Relaxed structures from a DFT study of Zn substituting for Al at the (211) twin boundary in θ-CuAl2

They can include metastable forms and reference structures, such as a clean host or a free molecule. Learned potentials proposed many of the starting structures, and made any amorphous part.

A periodic cell (Al95Cu48Zn), relaxed in r2SCAN with the first 24 atoms held:
144
Lattice="6.8402 -4.8015 0 1.689 9.603 0 0 0 28.1067" pbc="T T T"
Cu 1.464 2.077 0.713
Cu 2.308 6.878 0.713
Al 4.456 -0.753 1.02
Al 5.3 4.048 1.02
Al 5.98 -3.622 1.318
Al 6.825 1.18 1.318
Al 1.536 -0.371 1.495
Al 2.381 4.43 1.495
Al 3.8 1.877 1.702
Al 4.644 6.678 1.702
Cu 6.787 -1.255 1.821
Cu 7.631 3.546 1.821
Cu 1.587 2.341 26.371
Cu 2.431 7.142 26.371
Al 5.429 0.671 26.752
Al 6.273 5.473 26.752
Al 0.71 0.084 27.033
Al 1.554 4.885 27.033
Al 2.979 -1.721 27.088
Al 3.823 3.08 27.088
Al 6.177 -1.979 27.387
Al 7.022 2.823 27.387
Cu 3.087 0.707 27.653
Cu 3.932 5.509 27.653
Cu 5.325 0.293 3.059
Cu 6.17 5.095 3.059
Al 1.456 2.053 3.267
Al 2.301 6.856 3.267
Al 5.312 -2.191 3.712
Al 3.002 -0.573 3.679
Al 6.157 2.611 3.712
Al 3.848 4.229 3.678
Al 7.636 -0.089 4.01
Al 8.479 4.71 4.011
Cu 3.806 1.757 4.243
Cu 4.65 6.559 4.243
Cu 2.295 3.215 5.408
Cu 3.14 8.017 5.411
Al 5.301 0.224 5.617
Al 6.145 5.026 5.618
Al 6.799 -2.431 5.936
Al 7.643 2.372 5.935
Al 2.314 0.749 6.066
Al 3.159 5.55 6.066
Al 3.808 -1.896 6.355
Al 4.653 2.907 6.354
Cu 7.647 -0.104 6.567
Cu 8.491 4.696 6.57
Cu 5.302 -3.436 7.738
Cu 6.149 1.367 7.738
Al 2.299 3.151 7.964
Al 3.144 7.952 7.97
Al 3.802 0.51 8.3
Al 4.646 5.31 8.301
Al 6.132 -1.108 8.356
Al 6.979 3.692 8.363
Al 0.814 1.019 8.702
Al 1.659 5.818 8.701
Cu 3.797 -1.959 8.906
Cu 4.64 2.839 8.903
Cu 2.312 -0.515 10.115
Cu 3.156 4.282 10.112
Al 5.296 -3.481 10.275
Al 6.143 1.322 10.274
Al 0.814 3.418 10.551
Al 1.67 8.226 10.558
Al 3.187 1.808 10.766
Al 4.038 6.611 10.764
Al 4.641 -0.786 11.035
Al 5.485 4.011 11.029
Cu 0.803 0.945 11.248
Cu 1.655 5.731 11.256
Cu 6.127 -2.31 12.311
Cu 6.989 2.496 12.31
Al 2.284 -0.616 12.696
Al 3.121 4.113 12.691
Al 7.03 -0.064 13.007
Al 4.762 1.733 13.036
Al 7.888 4.766 13.019
Al 5.587 6.543 13.048
Zn 1.564 1.982 13.342
Al 2.411 6.803 13.311
Cu 4.626 -0.686 13.601
Cu 5.481 4.106 13.592
Cu 6.198 -2.118 14.764
Cu 7.069 2.686 14.755
Al 3.222 0.771 15.065
Al 4.087 5.542 15.066
Al 1.722 3.558 15.329
Al 2.541 8.389 15.393
Al 6.146 0.333 15.554
Al 6.978 5.143 15.557
Al 3.882 -1.875 15.754
Al 4.743 2.912 15.751
Cu 1.74 6.008 15.849
Cu 0.874 1.218 15.883
Cu 2.361 -0.308 17.107
Cu 3.201 4.482 17.094
Al 6.227 -2.072 17.313
Al 7.076 2.718 17.308
Al 4.681 0.563 17.732
Al 5.52 5.364 17.736
Al 2.369 2.174 17.752
Al 3.214 6.967 17.755
Al 0.043 0.062 18.065
Al 0.895 4.868 18.06
Cu 3.88 -1.768 18.295
Cu 4.727 3.034 18.293
Cu 5.396 -3.221 19.46
Cu 6.242 1.581 19.459
Al 2.389 -0.225 19.663
Al 3.233 4.574 19.657
Al 0.896 2.431 19.986
Al 1.741 7.231 19.985
Al 5.381 -0.754 20.111
Al 6.224 4.046 20.112
Al 3.886 1.892 20.408
Al 4.729 6.69 20.409
Cu 0.048 0.104 20.617
Cu 0.893 4.906 20.618
Cu 2.397 3.438 21.785
Cu 3.241 8.239 21.786
Al 5.404 -3.142 22.015
Al 6.248 1.66 22.015
Al 3.901 -0.502 22.354
Al 1.565 1.112 22.405
Al 4.745 4.299 22.355
Al 2.41 5.913 22.405
Al 6.892 -1.009 22.756
Al 7.736 3.793 22.757
Cu 3.905 1.968 22.958
Cu 4.75 6.769 22.959
Cu 5.398 0.531 24.167
Cu 6.242 5.333 24.167
Al 2.411 3.5 24.32
Al 3.254 8.301 24.32
Al 6.894 -3.395 24.604
Al 7.739 1.406 24.605
Al 4.522 -1.796 24.813
Al 5.366 3.005 24.813
Al 3.068 0.8 25.088
Al 3.912 5.601 25.089
Cu 6.904 -0.913 25.31
Cu 7.749 3.889 25.31

A periodic cell (Al95Cu48Zn), relaxed in r2SCAN with the first 24 atoms held:
144
Lattice="6.8402 -4.8015 0 1.689 9.603 0 0 0 28.1067" pbc="T T T"
Cu 1.464 2.077 0.713
Cu 2.308 6.878 0.713
Al 4.456 -0.753 1.02
Al 5.3 4.048 1.02
Al 5.98 -3.622 1.318
Al 6.825 1.18 1.318
Al 1.536 -0.371 1.495
Al 2.381 4.43 1.495
Al 3.8 1.877 1.702
Al 4.644 6.678 1.702
Cu 6.787 -1.255 1.821
Cu 7.631 3.546 1.821
Cu 1.587 2.341 26.371
Cu 2.431 7.142 26.371
Al 5.429 0.671 26.752
Al 6.273 5.473 26.752
Al 0.71 0.084 27.033
Al 1.554 4.885 27.033
Al 2.979 -1.721 27.088
Al 3.823 3.08 27.088
Al 6.177 -1.979 27.387
Al 7.022 2.823 27.387
Cu 3.087 0.707 27.653
Cu 3.932 5.509 27.653
Cu 5.324 0.288 3.059
Cu 6.169 5.091 3.059
Al 1.454 2.047 3.266
Al 2.298 6.849 3.266
Al 5.311 -2.196 3.712
Al 3 -0.582 3.678
Al 6.155 2.605 3.711
Al 3.845 4.219 3.679
Al 7.634 -0.097 4.011
Al 8.478 4.704 4.012
Cu 3.803 1.748 4.242
Cu 4.648 6.55 4.243
Cu 2.291 3.201 5.409
Cu 3.136 8.003 5.408
Al 5.296 0.21 5.615
Al 6.14 5.01 5.616
Al 6.793 -2.448 5.935
Al 7.638 2.353 5.935
Al 2.308 0.735 6.064
Al 3.153 5.537 6.064
Al 3.804 -1.911 6.356
Al 4.648 2.892 6.357
Cu 7.64 -0.123 6.568
Cu 8.485 4.678 6.568
Cu 5.297 -3.458 7.737
Cu 6.14 1.346 7.736
Al 2.289 3.127 7.965
Al 3.135 7.928 7.964
Al 3.794 0.486 8.299
Al 4.636 5.286 8.298
Al 6.127 -1.132 8.358
Al 6.972 3.671 8.361
Al 0.806 0.992 8.704
Al 1.651 5.799 8.7
Cu 3.788 -1.987 8.904
Cu 4.632 2.818 8.907
Cu 2.301 -0.545 10.11
Cu 3.14 4.258 10.112
Al 5.29 -3.516 10.271
Al 6.129 1.297 10.271
Al 0.81 3.38 10.552
Al 1.648 8.187 10.56
Al 3.181 1.784 10.769
Al 4.015 6.584 10.757
Al 4.639 -0.82 11.021
Al 5.469 3.987 11.037
Cu 0.805 0.898 11.265
Cu 1.633 5.708 11.256
Cu 6.124 -2.359 12.316
Cu 6.942 2.449 12.327
Al 2.283 -0.69 12.694
Al 3.111 4.133 12.694
Al 6.991 -0.093 12.973
Al 7.844 4.707 12.99
Al 5.571 6.508 13.024
Al 4.694 1.707 13.068
Al 1.545 1.967 13.349
Al 2.361 6.777 13.332
Cu 4.628 -0.734 13.566
Cu 5.448 4.085 13.605
Cu 6.232 -2.08 14.766
Cu 7.078 2.737 14.774
Zn 3.238 0.737 15.022
Al 4.088 5.558 15.076
Al 1.698 3.635 15.377
Al 2.582 8.433 15.363
Al 6.136 0.378 15.526
Al 7.005 5.183 15.549
Al 3.889 -1.85 15.743
Al 4.712 2.896 15.755
Cu 0.917 1.262 15.875
Cu 1.749 6.066 15.874
Cu 2.373 -0.278 17.114
Cu 3.211 4.516 17.107
Al 6.24 -2.04 17.311
Al 7.076 2.764 17.316
Al 4.693 0.586 17.732
Al 5.536 5.39 17.73
Al 2.381 2.197 17.762
Al 3.229 7.006 17.755
Al 0.064 0.1 18.058
Al 0.897 4.904 18.061
Cu 3.893 -1.743 18.291
Cu 4.732 3.058 18.292
Cu 5.408 -3.196 19.457
Cu 6.248 1.606 19.461
Al 2.399 -0.204 19.662
Al 3.237 4.596 19.662
Al 0.904 2.454 19.989
Al 1.749 7.254 19.984
Al 5.39 -0.731 20.111
Al 6.232 4.072 20.11
Al 3.893 1.913 20.409
Al 4.739 6.712 20.404
Cu 0.056 0.126 20.616
Cu 0.901 4.929 20.619
Cu 2.402 3.457 21.789
Cu 3.248 8.257 21.785
Al 5.409 -3.127 22.016
Al 6.254 1.679 22.018
Al 3.905 -0.489 22.355
Al 1.571 1.129 22.405
Al 4.75 4.312 22.353
Al 2.415 5.932 22.406
Al 6.897 -0.993 22.755
Al 7.743 3.809 22.756
Cu 3.909 1.981 22.959
Cu 4.755 6.782 22.956
Cu 5.401 0.541 24.167
Cu 6.245 5.343 24.167
Al 2.413 3.506 24.323
Al 3.256 8.307 24.321
Al 6.897 -3.39 24.604
Al 7.741 1.412 24.604
Al 4.524 -1.788 24.814
Al 5.369 3.015 24.813
Al 3.07 0.805 25.087
Al 3.915 5.608 25.087
Cu 6.905 -0.908 25.31
Cu 7.75 3.894 25.311

A periodic cell (Al95Cu48Zn), relaxed in r2SCAN with the first 24 atoms held:
144
Lattice="6.8402 -4.8015 0 1.689 9.603 0 0 0 28.1067" pbc="T T T"
Cu 1.464 2.077 0.713
Cu 2.308 6.878 0.713
Al 4.456 -0.753 1.02
Al 5.3 4.048 1.02
Al 5.98 -3.622 1.318
Al 6.825 1.18 1.318
Al 1.536 -0.371 1.495
Al 2.381 4.43 1.495
Al 3.8 1.877 1.702
Al 4.644 6.678 1.702
Cu 6.787 -1.255 1.821
Cu 7.631 3.546 1.821
Cu 1.587 2.341 26.371
Cu 2.431 7.142 26.371
Al 5.429 0.671 26.752
Al 6.273 5.473 26.752
Al 0.71 0.084 27.033
Al 1.554 4.885 27.033
Al 2.979 -1.721 27.088
Al 3.823 3.08 27.088
Al 6.177 -1.979 27.387
Al 7.022 2.823 27.387
Cu 3.087 0.707 27.653
Cu 3.932 5.509 27.653
Cu 5.325 0.292 3.059
Cu 6.17 5.094 3.059
Al 1.456 2.052 3.267
Al 2.3 6.855 3.267
Al 5.313 -2.192 3.712
Al 3.003 -0.574 3.679
Al 6.157 2.61 3.712
Al 3.848 4.227 3.678
Al 7.636 -0.091 4.01
Al 8.479 4.71 4.011
Cu 3.806 1.756 4.242
Cu 4.65 6.558 4.243
Cu 2.295 3.212 5.408
Cu 3.14 8.015 5.409
Al 5.3 0.221 5.616
Al 6.146 5.025 5.617
Al 6.798 -2.434 5.935
Al 7.644 2.369 5.936
Al 2.314 0.747 6.067
Al 3.158 5.548 6.064
Al 3.807 -1.898 6.356
Al 4.654 2.904 6.353
Cu 7.646 -0.109 6.567
Cu 8.491 4.695 6.57
Cu 5.303 -3.438 7.741
Cu 6.148 1.363 7.735
Al 2.3 3.146 7.964
Al 3.142 7.951 7.968
Al 3.801 0.508 8.302
Al 4.645 5.309 8.297
Al 6.134 -1.112 8.36
Al 6.981 3.688 8.361
Al 0.814 1.015 8.706
Al 1.658 5.816 8.697
Cu 3.794 -1.963 8.906
Cu 4.643 2.839 8.901
Cu 2.308 -0.519 10.115
Cu 3.155 4.283 10.107
Al 5.297 -3.483 10.277
Al 6.139 1.316 10.271
Al 0.82 3.415 10.559
Al 1.662 8.222 10.561
Al 3.188 1.809 10.762
Al 4.032 6.61 10.764
Al 4.64 -0.788 11.031
Al 5.488 4.01 11.029
Cu 0.812 0.937 11.268
Cu 1.646 5.733 11.251
Cu 6.128 -2.311 12.313
Cu 6.972 2.481 12.316
Al 2.289 -0.634 12.7
Al 3.14 4.153 12.674
Al 7.05 -0.068 13.036
Al 4.733 1.732 13.044
Al 7.87 4.748 13.013
Al 5.582 6.532 13.044
Al 2.402 6.806 13.31
Al 1.543 2.03 13.355
Cu 4.635 -0.698 13.598
Cu 5.475 4.098 13.599
Cu 6.201 -2.131 14.762
Cu 7.066 2.682 14.761
Al 3.243 0.738 15.076
Al 4.077 5.539 15.068
Zn 1.666 3.593 15.401
Al 2.549 8.385 15.388
Al 6.141 0.336 15.566
Al 6.982 5.138 15.559
Al 3.886 -1.893 15.754
Al 4.735 2.918 15.757
Cu 0.89 1.207 15.856
Cu 1.747 6.024 15.861
Cu 2.364 -0.311 17.111
Cu 3.213 4.498 17.108
Al 6.226 -2.083 17.311
Al 7.078 2.722 17.312
Al 4.682 0.562 17.743
Al 2.375 2.18 17.734
Al 5.524 5.365 17.738
Al 3.217 6.971 17.763
Al 0.052 0.066 18.062
Al 0.9 4.868 18.059
Cu 3.883 -1.768 18.298
Cu 4.729 3.034 18.296
Cu 5.399 -3.222 19.46
Cu 6.245 1.582 19.46
Al 2.392 -0.225 19.664
Al 3.235 4.575 19.659
Al 0.903 2.431 19.975
Al 1.741 7.233 19.99
Al 5.385 -0.756 20.114
Al 6.228 4.047 20.114
Al 3.888 1.89 20.408
Al 4.729 6.691 20.411
Cu 0.052 0.107 20.617
Cu 0.894 4.905 20.618
Cu 2.398 3.438 21.784
Cu 3.241 8.242 21.788
Al 5.404 -3.141 22.016
Al 6.25 1.66 22.015
Al 3.901 -0.501 22.354
Al 1.564 1.115 22.406
Al 4.745 4.301 22.355
Al 2.411 5.914 22.406
Al 6.893 -1.008 22.757
Al 7.736 3.795 22.756
Cu 3.906 1.968 22.958
Cu 4.75 6.771 22.958
Cu 5.398 0.532 24.167
Cu 6.242 5.334 24.168
Al 2.411 3.5 24.32
Al 3.255 8.301 24.321
Al 6.893 -3.394 24.606
Al 7.739 1.407 24.605
Al 4.522 -1.796 24.813
Al 5.366 3.006 24.813
Al 3.068 0.801 25.088
Al 3.912 5.602 25.089
Cu 6.904 -0.912 25.31
Cu 7.749 3.889 25.31

A periodic cell (Al95Cu48Zn), relaxed in r2SCAN with the first 24 atoms held:
144
Lattice="6.8402 -4.8015 0 1.689 9.603 0 0 0 28.1067" pbc="T T T"
Cu 1.464 2.077 0.713
Cu 2.308 6.878 0.713
Al 4.456 -0.753 1.02
Al 5.3 4.048 1.02
Al 5.98 -3.622 1.318
Al 6.825 1.18 1.318
Al 1.536 -0.371 1.495
Al 2.381 4.43 1.495
Al 3.8 1.877 1.702
Al 4.644 6.678 1.702
Cu 6.787 -1.255 1.821
Cu 7.631 3.546 1.821
Cu 1.587 2.341 26.371
Cu 2.431 7.142 26.371
Al 5.429 0.671 26.752
Al 6.273 5.473 26.752
Al 0.71 0.084 27.033
Al 1.554 4.885 27.033
Al 2.979 -1.721 27.088
Al 3.823 3.08 27.088
Al 6.177 -1.979 27.387
Al 7.022 2.823 27.387
Cu 3.087 0.707 27.653
Cu 3.932 5.509 27.653
Cu 5.323 0.29 3.059
Cu 6.167 5.091 3.059
Al 1.452 2.048 3.266
Al 2.297 6.85 3.266
Al 5.309 -2.196 3.711
Al 2.999 -0.58 3.679
Al 6.154 2.607 3.711
Al 3.844 4.221 3.68
Al 7.632 -0.095 4.012
Al 8.475 4.705 4.012
Cu 3.801 1.75 4.243
Cu 4.645 6.552 4.243
Cu 2.288 3.204 5.409
Cu 3.132 8.006 5.408
Al 5.293 0.212 5.616
Al 6.137 5.015 5.616
Al 6.789 -2.445 5.936
Al 7.634 2.357 5.936
Al 2.304 0.738 6.065
Al 3.148 5.54 6.063
Al 3.799 -1.907 6.357
Al 4.644 2.896 6.355
Cu 7.636 -0.12 6.569
Cu 8.48 4.681 6.569
Cu 5.291 -3.452 7.739
Cu 6.136 1.349 7.737
Al 2.284 3.132 7.966
Al 3.128 7.931 7.965
Al 3.788 0.489 8.297
Al 4.63 5.293 8.297
Al 6.122 -1.127 8.36
Al 6.966 3.675 8.36
Al 0.799 0.999 8.703
Al 1.644 5.799 8.705
Cu 3.781 -1.98 8.907
Cu 4.627 2.824 8.902
Cu 2.29 -0.54 10.111
Cu 3.138 4.265 10.112
Al 5.281 -3.502 10.274
Al 6.126 1.3 10.271
Al 0.798 3.398 10.564
Al 1.642 8.189 10.558
Al 3.16 1.791 10.748
Al 4.009 6.589 10.761
Al 4.625 -0.806 11.03
Al 5.471 3.99 11.033
Cu 0.788 0.909 11.259
Cu 1.628 5.702 11.267
Cu 6.113 -2.335 12.318
Cu 6.952 2.451 12.326
Al 2.27 -0.673 12.693
Al 3.111 4.123 12.694
Al 4.707 1.704 13.003
Al 7.835 4.716 12.985
Al 5.566 6.509 13.031
Al 7.002 -0.074 13.053
Al 1.522 1.974 13.338
Al 2.376 6.778 13.331
Cu 4.608 -0.726 13.586
Cu 5.453 4.074 13.598
Cu 6.223 -2.109 14.76
Cu 7.108 2.742 14.764
Al 3.261 0.738 15.065
Al 4.095 5.536 15.071
Al 1.709 3.62 15.382
Al 2.582 8.425 15.366
Zn 6.199 0.348 15.561
Al 7.009 5.166 15.556
Al 3.898 -1.892 15.751
Al 4.76 2.896 15.753
Cu 0.924 1.254 15.876
Cu 1.78 6.061 15.865
Cu 2.387 -0.289 17.111
Cu 3.223 4.505 17.11
Al 6.247 -2.052 17.313
Al 7.097 2.746 17.308
Al 4.734 0.576 17.696
Al 5.543 5.381 17.735
Al 2.403 2.186 17.762
Al 3.237 6.996 17.76
Al 0.072 0.088 18.064
Al 0.914 4.894 18.06
Cu 3.903 -1.747 18.293
Cu 4.745 3.048 18.292
Cu 5.414 -3.203 19.458
Cu 6.259 1.598 19.456
Al 2.409 -0.212 19.665
Al 3.252 4.589 19.665
Al 0.913 2.447 19.983
Al 1.757 7.247 19.987
Al 5.394 -0.733 20.107
Al 6.24 4.064 20.113
Al 3.903 1.905 20.406
Al 4.745 6.708 20.406
Cu 0.064 0.12 20.618
Cu 0.908 4.921 20.618
Cu 2.408 3.45 21.787
Cu 3.252 8.253 21.788
Al 5.413 -3.13 22.015
Al 6.259 1.673 22.014
Al 3.911 -0.493 22.354
Al 1.576 1.124 22.406
Al 4.755 4.309 22.353
Al 2.42 5.926 22.407
Al 6.901 -0.997 22.754
Al 7.746 3.805 22.755
Cu 3.914 1.977 22.958
Cu 4.758 6.779 22.958
Cu 5.403 0.539 24.167
Cu 6.248 5.34 24.167
Al 2.415 3.504 24.322
Al 3.26 8.305 24.322
Al 6.899 -3.392 24.604
Al 7.742 1.41 24.604
Al 4.525 -1.789 24.815
Al 5.371 3.012 24.814
Al 3.072 0.805 25.087
Al 3.918 5.608 25.088
Cu 6.907 -0.91 25.309
Cu 7.752 3.892 25.31

A periodic cell (Al95Cu48Zn), relaxed in r2SCAN with the first 24 atoms held:
144
Lattice="6.8402 -4.8015 0 1.689 9.603 0 0 0 28.1067" pbc="T T T"
Cu 1.464 2.077 0.713
Cu 2.308 6.878 0.713
Al 4.456 -0.753 1.02
Al 5.3 4.048 1.02
Al 5.98 -3.622 1.318
Al 6.825 1.18 1.318
Al 1.536 -0.371 1.495
Al 2.381 4.43 1.495
Al 3.8 1.877 1.702
Al 4.644 6.678 1.702
Cu 6.787 -1.255 1.821
Cu 7.631 3.546 1.821
Cu 1.587 2.341 26.371
Cu 2.431 7.142 26.371
Al 5.429 0.671 26.752
Al 6.273 5.473 26.752
Al 0.71 0.084 27.033
Al 1.554 4.885 27.033
Al 2.979 -1.721 27.088
Al 3.823 3.08 27.088
Al 6.177 -1.979 27.387
Al 7.022 2.823 27.387
Cu 3.087 0.707 27.653
Cu 3.932 5.509 27.653
Cu 5.322 0.29 3.058
Cu 6.167 5.092 3.059
Al 1.453 2.049 3.265
Al 2.297 6.851 3.267
Al 5.309 -2.194 3.709
Al 2.998 -0.578 3.679
Al 6.152 2.607 3.709
Al 3.844 4.223 3.679
Al 7.631 -0.094 4.011
Al 8.476 4.707 4.012
Cu 3.801 1.752 4.242
Cu 4.645 6.553 4.242
Cu 2.288 3.207 5.408
Cu 3.133 8.007 5.409
Al 5.293 0.216 5.615
Al 6.138 5.016 5.615
Al 6.79 -2.443 5.934
Al 7.634 2.36 5.934
Al 2.304 0.741 6.063
Al 3.15 5.542 6.065
Al 3.799 -1.906 6.355
Al 4.643 2.896 6.356
Cu 7.636 -0.116 6.566
Cu 8.481 4.684 6.57
Cu 5.291 -3.45 7.736
Cu 6.137 1.354 7.738
Al 2.284 3.134 7.965
Al 3.129 7.934 7.967
Al 3.787 0.494 8.298
Al 4.634 5.293 8.298
Al 6.121 -1.122 8.354
Al 6.969 3.678 8.367
Al 0.8 1.002 8.703
Al 1.647 5.803 8.702
Cu 3.783 -1.976 8.902
Cu 4.626 2.823 8.904
Cu 2.296 -0.536 10.111
Cu 3.138 4.266 10.11
Al 5.285 -3.499 10.271
Al 6.129 1.297 10.27
Al 0.801 3.398 10.546
Al 1.648 8.204 10.572
Al 3.164 1.792 10.757
Al 4.014 6.593 10.753
Al 4.623 -0.808 11.032
Al 5.465 3.984 11.032
Cu 0.795 0.924 11.247
Cu 1.639 5.713 11.258
Cu 6.112 -2.329 12.313
Cu 6.948 2.443 12.321
Al 2.261 -0.667 12.694
Al 3.112 4.123 12.697
Zn 7.793 4.737 12.937
Al 6.997 -0.081 12.988
Al 4.712 1.717 13.03
Al 5.562 6.522 13.027
Al 1.508 1.967 13.332
Al 2.374 6.781 13.33
Cu 4.611 -0.709 13.596
Cu 5.45 4.078 13.595
Cu 6.246 -2.061 14.765
Cu 7.086 2.714 14.76
Al 3.242 0.751 15.071
Al 4.096 5.546 15.068
Al 1.734 3.616 15.368
Al 2.571 8.418 15.376
Al 7.021 5.171 15.484
Al 6.167 0.375 15.552
Al 3.903 -1.883 15.753
Al 4.75 2.918 15.755
Cu 0.911 1.252 15.874
Cu 1.764 6.05 15.876
Cu 2.382 -0.289 17.115
Cu 3.228 4.511 17.112
Al 6.249 -2.048 17.316
Al 7.095 2.757 17.311
Al 4.701 0.582 17.734
Al 5.568 5.378 17.706
Al 2.392 2.195 17.759
Al 3.243 6.993 17.758
Al 0.066 0.091 18.06
Al 0.914 4.893 18.064
Cu 3.901 -1.753 18.294
Cu 4.746 3.054 18.295
Cu 5.414 -3.205 19.459
Cu 6.259 1.6 19.459
Al 2.407 -0.214 19.668
Al 3.251 4.59 19.668
Al 0.911 2.446 19.989
Al 1.757 7.248 19.987
Al 5.396 -0.737 20.113
Al 6.24 4.067 20.111
Al 3.901 1.907 20.409
Al 4.747 6.706 20.408
Cu 0.064 0.119 20.619
Cu 0.907 4.922 20.62
Cu 2.408 3.45 21.789
Cu 3.253 8.252 21.789
Al 5.414 -3.131 22.016
Al 6.258 1.672 22.016
Al 3.91 -0.494 22.353
Al 1.575 1.124 22.407
Al 4.756 4.308 22.354
Al 2.421 5.925 22.406
Al 6.901 -0.997 22.755
Al 7.746 3.805 22.756
Cu 3.914 1.977 22.959
Cu 4.759 6.778 22.959
Cu 5.403 0.538 24.167
Cu 6.248 5.339 24.168
Al 2.415 3.503 24.323
Al 3.26 8.304 24.323
Al 6.899 -3.392 24.605
Al 7.743 1.41 24.604
Al 4.527 -1.791 24.814
Al 5.37 3.011 24.814
Al 3.073 0.806 25.088
Al 3.917 5.607 25.087
Cu 6.907 -0.91 25.31
Cu 7.752 3.892 25.31

A periodic cell (Al95Cu48Zn), relaxed in r2SCAN with the first 24 atoms held:
144
Lattice="6.8402 -4.8015 0 1.689 9.603 0 0 0 28.1067" pbc="T T T"
Cu 1.464 2.077 0.713
Cu 2.308 6.878 0.713
Al 4.456 -0.753 1.02
Al 5.3 4.048 1.02
Al 5.98 -3.622 1.318
Al 6.825 1.18 1.318
Al 1.536 -0.371 1.495
Al 2.381 4.43 1.495
Al 3.8 1.877 1.702
Al 4.644 6.678 1.702
Cu 6.787 -1.255 1.821
Cu 7.631 3.546 1.821
Cu 1.587 2.341 26.371
Cu 2.431 7.142 26.371
Al 5.429 0.671 26.752
Al 6.273 5.473 26.752
Al 0.71 0.084 27.033
Al 1.554 4.885 27.033
Al 2.979 -1.721 27.088
Al 3.823 3.08 27.088
Al 6.177 -1.979 27.387
Al 7.022 2.823 27.387
Cu 3.087 0.707 27.653
Cu 3.932 5.509 27.653
Cu 5.323 0.288 3.059
Cu 6.167 5.089 3.059
Al 1.452 2.045 3.266
Al 2.296 6.848 3.265
Al 5.309 -2.198 3.711
Al 2.999 -0.585 3.678
Al 6.153 2.605 3.709
Al 3.844 4.217 3.679
Al 7.633 -0.099 4.011
Al 8.476 4.702 4.012
Cu 3.801 1.746 4.242
Cu 4.646 6.547 4.242
Cu 2.289 3.198 5.408
Cu 3.132 8 5.407
Al 5.292 0.205 5.615
Al 6.137 5.007 5.614
Al 6.79 -2.453 5.935
Al 7.634 2.349 5.933
Al 2.305 0.731 6.063
Al 3.148 5.534 6.064
Al 3.798 -1.914 6.355
Al 4.643 2.889 6.36
Cu 7.636 -0.129 6.567
Cu 8.48 4.674 6.568
Cu 5.289 -3.462 7.735
Cu 6.135 1.341 7.733
Al 2.284 3.121 7.966
Al 3.127 7.924 7.965
Al 3.786 0.483 8.302
Al 4.628 5.278 8.3
Al 6.115 -1.134 8.355
Al 6.963 3.665 8.356
Al 0.799 0.989 8.701
Al 1.646 5.79 8.7
Cu 3.777 -1.993 8.902
Cu 4.625 2.809 8.911
Cu 2.294 -0.544 10.111
Cu 3.133 4.247 10.117
Al 5.277 -3.522 10.267
Al 6.129 1.285 10.263
Al 0.799 3.373 10.545
Al 1.638 8.178 10.55
Al 3.187 1.774 10.79
Al 3.998 6.58 10.751
Al 4.625 -0.83 11.016
Al 5.463 3.974 11.04
Cu 0.788 0.896 11.255
Cu 1.624 5.696 11.258
Cu 6.1 -2.356 12.315
Cu 6.943 2.446 12.323
Al 2.257 -0.687 12.692
Al 3.113 4.11 12.701
Al 6.967 -0.095 12.96
Al 7.821 4.707 12.968
Al 5.547 6.519 13.014
Zn 4.703 1.741 13.093
Al 1.5 1.972 13.334
Al 2.352 6.766 13.333
Cu 4.595 -0.717 13.581
Cu 5.458 4.108 13.603
Cu 6.238 -2.047 14.765
Cu 7.093 2.756 14.768
Al 3.249 0.76 15.051
Al 4.086 5.563 15.07
Al 1.726 3.641 15.364
Al 2.582 8.439 15.357
Al 6.165 0.397 15.528
Al 7.014 5.198 15.541
Al 3.898 -1.868 15.753
Al 4.747 2.938 15.761
Cu 0.92 1.274 15.867
Cu 1.759 6.077 15.879
Cu 2.383 -0.271 17.107
Cu 3.22 4.531 17.116
Al 6.25 -2.027 17.314
Al 7.092 2.773 17.319
Al 4.707 0.596 17.722
Al 5.547 5.398 17.729
Al 2.393 2.21 17.754
Al 3.236 7.016 17.758
Al 0.071 0.112 18.058
Al 0.91 4.911 18.063
Cu 3.9 -1.734 18.294
Cu 4.743 3.068 18.296
Cu 5.414 -3.188 19.459
Cu 6.256 1.612 19.461
Al 2.404 -0.198 19.664
Al 3.248 4.603 19.668
Al 0.913 2.458 19.986
Al 1.756 7.26 19.988
Al 5.396 -0.723 20.113
Al 6.239 4.08 20.113
Al 3.9 1.92 20.409
Al 4.745 6.72 20.407
Cu 0.063 0.132 20.618
Cu 0.907 4.934 20.62
Cu 2.407 3.461 21.79
Cu 3.253 8.263 21.788
Al 5.414 -3.122 22.017
Al 6.258 1.681 22.019
Al 3.91 -0.485 22.355
Al 1.575 1.133 22.406
Al 4.754 4.316 22.354
Al 2.421 5.936 22.406
Al 6.901 -0.989 22.755
Al 7.747 3.813 22.756
Cu 3.914 1.984 22.959
Cu 4.759 6.786 22.958
Cu 5.403 0.543 24.168
Cu 6.248 5.345 24.167
Al 2.414 3.507 24.324
Al 3.259 8.309 24.323
Al 6.898 -3.389 24.604
Al 7.743 1.413 24.604
Al 4.525 -1.786 24.814
Al 5.371 3.016 24.814
Al 3.073 0.808 25.087
Al 3.917 5.611 25.087
Cu 6.907 -0.908 25.31
Cu 7.752 3.895 25.311
